Simulation summary

Task: estimate the HSEsol+SOC result for a film, in (10-10) orientation, of Ca3IrAl3Si2 (thickness: approx. 12 Å, indexing: ordered cell, substitution: Sr for outermost Ca).
Answer: calculated band gap Eg 0.00 eV

Task: estimate the PBEsol+D3(BJ) result for SrLaAuSTe2(010) in No. 63 (7.2 Å thick film) (remark: doubtful: it includes the strain energy of another functional's geometry).
Answer: specific surface energy 0.92 J m-2

Q: What does HISS give for the (010) surface of Ag5Sn in C2/m (8.8 Å film)?
A: The density of electronic states g(E) within roughly 0.2 eV on either side of the Fermi level is 0.188 states/eV per atom.

Task: estimate the r²SCAN-L result for Au2In(100) in No. 36 (8.8 Å thick film) (remark: doubtful: the cells may differ in a second way, such as a distortion that only some of them made, so their differences needn't come from the stated change).
Answer: density of electronic states g(E) within roughly 0.2 eV on either side of the Fermi level 0.396 states/eV per atom

Q: What does DFT-PBEsol give for a neutral Cr vacancy in CrFe4Ir in F-43m (24-atom cell) (remark: doubtful)?
A: The average outward relaxation of the first-neighbor shell around the defect is -0.001 Å and the maximum displacement of a host atom from its unrelaxed position is 0.007 Å.

Q: What does PET-OMAD-S (machine-learned potential) give for CsKS2 in No. 189?
A: The cell volume per atom is 34.2 Å3/atom.

Task: estimate the AM05 result for Pd9Sn2Pb in No. 164.
Answer: density of electronic states g(E) within roughly 0.4 eV on either side of the Fermi level 0.470 states/eV per atom and enthalpy of mixing ΔH_mix from the Pm-3m end members Pd3Sn and Pd3Pb 2.391 meV/atom

Task: estimate the r²SCAN+rVV10 result for a substitutional phosphorus impurity at the tellurium site (site 1 of 4) in WTiMo2Te8 in No. 187 (substituted fraction x = 1/24).
Answer: a-axis lattice constant 3.582 Å, c lattice constant 27.93 Å, average nearest-neighbor distance at the 3-coordinate dopant site 2.396 Å and change in average atomic volume -1.328 %

Q: What does optB88-vdW give for a substitutional tantalum impurity at the niobium site in Nb3Sb2Te5 in No. 217 (substituted fraction x = 1/12)?
A: The calculated maximum gap around the Fermi energy is 0.829 eV and the calculated HOMO-LUMO gap is 0.829 eV.

Q: What does DFT-PBEsol give for the (110) surface of Ti3InAl2 in P4/mmm (6.1 Å film)?
A: The electron work function is 4.15 eV.

Task: estimate the r²SCAN+rVV10 result for CaMgNi2In4(010) in No. 38 (10.5 Å thick film) (remark: doubtful: it includes the strain energy of another functional's geometry).
Answer: specific surface energy 1.24 J m-2

Q: What does MS0 give for a neutral cesium monovacancy (next to 6 H) in Cs3H2Br in No. 164 (supercell of 24 atoms)?
A: The net μ_spin per cell is 1 Bohr magnetons and the largest atomic spin magnetic moment is 0.058 Bohr magnetons.

Q: What does DFT-r2SCAN give for a substitutional selenium impurity at the sulfur site in La6SbTe3S2 in No. 12 (substituted fraction x = 1/6)?
A: The a-axis lattice constant is 7.679 Å, the unit-cell edge length b is 13.30 Å, the c lattice constant is 7.862 Å, the average nearest-neighbor distance at the 6-coordinate dopant site is 3.074 Å and the change in average atomic volume is 0.595 %.

Task: estimate the rev-vdW-DF2 result for BaSi2 in P6/mmm.
Answer: density of electronic states g(E) within roughly 0.4 eV on either side of the Fermi level 0.494 states/eV per atom

Q: What does MACE-MPA-0 (machine-learned potential) give for IrPdGe(100) in No. 129 (3.8 Å thick film)?
A: The specific surface energy is 1.39 J m-2.

Task: estimate the HSEsol+SOC result for In3Al2As4Sb(010) in No. 44 (8.5 Å thick film).
Answer: VBM depth below vacuum 5.12 eV

Task: estimate the PBEsol+SOC result for CsVMo2O8(10-10) in No. 164 (4.9 Å thick film).
Answer: magnetic moment per atom 0.17 μ_B/atom

Task: estimate the r²SCAN+D3(BJ)-ATM result for the (11-20) surface of Ba2Zn2O2SeTe in P3m1 (8.4 Å film).
Answer: calculated lowest direct bandgap 2.662 eV

Q: What does LC-ωPBE give for Al8P5BiAs2 in No. 6 (remark: doubtful: it includes the strain energy of another functional's geometry)?
A: The enthalpy of mixing ΔH_mix from the Pm end members Al8P5As3 and Al8P5Bi3 is 9.311 meV/atom.

Task: estimate the PET-OMat-S (machine-learned potential) result for Ni2AuAgSn4(010) in No. 12 (4.1 Å thick film).
Answer: specific surface energy 0.69 J m-2

Task: estimate the DFT-r2SCAN result for a neutral C vacancy in Hf6C in P-31m (28-atom cell) (remark: doubtful: the average over energy may be far from the value at the Fermi level itself, and can even change the other way).
Answer: density of electronic states g(E) within roughly 0.4 eV on either side of the Fermi level 0.677 states/eV per atom

Task: estimate the rev-vdW-DF2 result for CaIn2SnTe4 in P2/m.
Answer: density of electronic states g(E) within roughly 0.4 eV on either side of the Fermi level 0.445 states/eV per atom

Task: estimate the DFT-HSE06 result for In substituting for Ni in Ni in Fm-3m (1 in 27) (remark: doubtful: the cells may be in different spin or electronic states, so their differences needn't come from the stated change).
Answer: density of electronic states g(E) within roughly 0.4 eV on either side of the Fermi level 0.326 states/eV per atom, spin polarisation in the vicinity of the Fermi level -50.79 %, net μ_spin per cell 21.9 Bohr magnetons and largest atomic spin magnetic moment 0.982 Bohr magnetons

Q: What does DFT (LDA) give for the (100) surface of CoNi2Au3Sn6 in C2/m (19.0 Å film)?
A: The density of electronic states g(E) within roughly 0.2 eV on either side of the Fermi level is 0.595 states/eV per atom.